First-principles data

With r2SCAN, we obtain for hexagonal SnGa<sub>5</sub>Ba<sub>5</sub> (P-6m2) a ΔE<sub>f</sub> of -0.60 eV per atom.